Calculated properties

* HCl-modified (6.9 nm⁻²) reconstructed a-InGaZnO₄ surface with OH, recoil ejection of ZnCl2 from the surface, surface-normal impulse toward the vacuum on all of ZnCl₂, linked to the slab by 2 Zn–Cl bonds, its Zn located 2.13 Å below the uppermost atom, 1.16 nm² cell at 0 K: r2SCAN molecular dynamics (remark: not checked against measurements; a learned potential made the glass) outward kinetic energy left to the ZnCl2 once it has escaped (estimated after a recoil of 4.738 eV) 2.01 eV